DFT results

Crystal & Space group & Case & Theory & Result \\
\hline
CaAuIn5 & P4/mmm & 197Au Mössbauer spectrum & DFT (r2SCAN) & quadrupole splitting (Au) 0.29 mm/s; field gradient Vzz (Au) 2.75 ×10²¹ V/m²; field gradient's asymmetry (Au) 0.00 \\
CuIr$_2$ & P$\bar{3}$m1 & recoil-free γ-ray resonance absorption by iridium-193 & DFT (r2SCAN) & quadrupole splitting (Ir) 0.40 mm/s; field gradient Vzz (Ir) 2.58 ×10²¹ V/m²; field gradient's asymmetry (Ir) 0.00 \\
Ga$_2$IrPdSr & P4/nmm & recoil-free γ-ray resonance absorption by iridium-193 & DFT (r2SCAN) & quadrupole splitting (Ir) 3.88 mm/s; field gradient Vzz (Ir) 25.2 ×10²¹ V/m²; field gradient's asymmetry (Ir) 0.00 \\
Ir$_4$Sc$_3$Y & P4/mmm & recoil-free γ-ray resonance absorption by iridium-193 & DFT (r2SCAN) & quadrupole splitting (Ir) 1.30 mm/s; field gradient Vzz (Ir) 7.99 ×10²¹ V/m²; field gradient's asymmetry (Ir) 0.60 \\
Ca2IrPdSn4 & Amm2 & 193Ir Mössbauer spectrum & DFT (r2SCAN) & quadrupole splitting (Ir) -1.62 mm/s; field gradient Vzz (Ir) -10.0 ×10²¹ V/m²; field gradient's asymmetry (Ir) 0.57 \\
Co$_3$Cr$_2$Ir$_3$ & P$\bar{6}$m2 & recoil-free γ-ray resonance absorption by iridium-193 & DFT (r2SCAN) & quadrupole splitting (Ir) -1.67 mm/s; field gradient Vzz (Ir) -10.8 ×10²¹ V/m²; field gradient's asymmetry (Ir) 0.07 \\
AuCa$_5$ & Pnma & recoil-free γ-ray resonance absorption by gold-197 & DFT (r2SCAN) & quadrupole splitting (Au) -1.71 mm/s; field gradient Vzz (Au) -15.3 ×10²¹ V/m²; field gradient's asymmetry (Au) 0.56 \\
BaCaAu2 & P63/mmc & 197Au Mössbauer spectrum & DFT (r2SCAN) & quadrupole splitting (Au) 0.64 mm/s; field gradient Vzz (Au) 5.99 ×10²¹ V/m²; field gradient's asymmetry (Au) 0.00 \\
Al$_4$AuGdGe$_2$ & R$\bar{3}$m & recoil-free γ-ray resonance absorption by gold-197 & DFT (r2SCAN) & quadrupole splitting (Au) 0.75 mm/s; field gradient Vzz (Au) 7.05 ×10²¹ V/m²; field gradient's asymmetry (Au) 0.00 \\
Ir$_2$MnTe$_6$ & C2/m & recoil-free γ-ray resonance absorption by iridium-193 & DFT (r2SCAN) & quadrupole splitting (Ir) 1.43 mm/s; field gradient Vzz (Ir) 8.07 ×10²¹ V/m²; field gradient's asymmetry (Ir) 0.98 \\
NiIrF6 & P-31c & 193Ir Mössbauer spectrum & DFT (r2SCAN) & quadrupole splitting (Ir) 6.54 mm/s; field gradient Vzz (Ir) 42.4 ×10²¹ V/m²; field gradient's asymmetry (Ir) 0.00 \\
IrPt$_4$Ti$_5$ & P4/mmm & recoil-free γ-ray resonance absorption by iridium-193 & DFT (r2SCAN) & quadrupole splitting (Ir) 1.83 mm/s; field gradient Vzz (Ir) 11.9 ×10²¹ V/m²; field gradient's asymmetry (Ir) 0.00 \\
AgAu$_2$Sn$_6$ & C2/m & recoil-free γ-ray resonance absorption by gold-197 & DFT (r2SCAN) & quadrupole splitting (Au) 0.21 mm/s; field gradient Vzz (Au) 1.93 ×10²¹ V/m²; field gradient's asymmetry (Au) 0.43 \\
Au$_2$CuInO$_6$ & C2/c & recoil-free γ-ray resonance absorption by gold-197 & r2SCAN+rVV10 & quadrupole splitting (Au) 2.07 mm/s; field gradient Vzz (Au) 18.8 ×10²¹ V/m²; field gradient's asymmetry (Au) 0.48 \\
AuCa$_5$Si$_2$ & I4/mcm & recoil-free γ-ray resonance absorption by gold-197 & DFT (r2SCAN) & quadrupole splitting (Au) -0.77 mm/s; field gradient Vzz (Au) -7.28 ×10²¹ V/m²; field gradient's asymmetry (Au) 0.00 \\
NiPtAu2Sn6 & P21/c & 197Au Mössbauer spectrum & DFT (r2SCAN) & quadrupole splitting (Au) 1.89 mm/s; field gradient Vzz (Au) 16.4 ×10²¹ V/m²; field gradient's asymmetry (Au) 0.74 \\
AuCTi$_2$V & P4/mmm & recoil-free γ-ray resonance absorption by gold-197 & DFT (r2SCAN) & quadrupole splitting (Au) 0.12 mm/s; field gradient Vzz (Au) 1.17 ×10²¹ V/m²; field gradient's asymmetry (Au) 0.11 \\
Ir$_3$Lu$_5$ & P6$_3$/mcm & recoil-free γ-ray resonance absorption by iridium-193 & DFT (r2SCAN) & quadrupole splitting (Ir) -1.60 mm/s; field gradient Vzz (Ir) -9.80 ×10²¹ V/m²; field gradient's asymmetry (Ir) 0.59 \\
Au$_2$Cu$_2$Sn & P4/mbm & recoil-free γ-ray resonance absorption by gold-197 & DFT (r2SCAN) & quadrupole splitting (Au) 1.19 mm/s; field gradient Vzz (Au) 10.2 ×10²¹ V/m²; field gradient's asymmetry (Au) 0.81 \\
In$_4$IrRuSr$_2$ & Amm2 & recoil-free γ-ray resonance absorption by iridium-193 & DFT (r2SCAN) & quadrupole splitting (Ir) 1.70 mm/s; field gradient Vzz (Ir) 10.4 ×10²¹ V/m²; field gradient's asymmetry (Ir) 0.62 \\
ScMgAu2Si2 & P-6m2 & 197Au Mössbauer spectrum & DFT (r2SCAN) & quadrupole splitting (Au) 0.72 mm/s; field gradient Vzz (Au) 6.76 ×10²¹ V/m²; field gradient's asymmetry (Au) 0.00 \\
Au$_2$Ca$_4$N & I4/mmm & recoil-free γ-ray resonance absorption by gold-197 & DFT (r2SCAN) & quadrupole splitting (Au) 0.81 mm/s; field gradient Vzz (Au) 7.68 ×10²¹ V/m²; field gradient's asymmetry (Au) 0.00 \\
Ca2RhIrSb2 & Ibam & 193Ir Mössbauer spectrum & DFT (r2SCAN) & quadrupole splitting (Ir) -1.69 mm/s; field gradient Vzz (Ir) -10.7 ×10²¹ V/m²; field gradient's asymmetry (Ir) 0.36 \\
Au$_2$IrSc$_8$ & C2/m & recoil-free γ-ray resonance absorption by iridium-193 & DFT (r2SCAN) & quadrupole splitting (Ir) -2.20 mm/s; field gradient Vzz (Ir) -14.2 ×10²¹ V/m²; field gradient's asymmetry (Ir) 0.14 \\